DFT results

* MoP2 (Cmc21), Y substituting for Mo, 1 in 12: r2SCAN unit-cell parameter a 3.214 Å, lattice constant b 11.30 Å, cell parameter along the c axis 5.031 Å, ⟨d⟩ from the doped site to its 7 NNs 2.668 Å, relative variation of the volume per atom 3.129 %
* Ta2Mo3CrC6 (P3m1, trigonal), neutral Ta vacancy defect (site 1 of 2), 48-atom supercell, elemental reference states: HSE06 (remark: doubtful: it includes the strain energy of another functional's geometry) formation energy 4.85 eV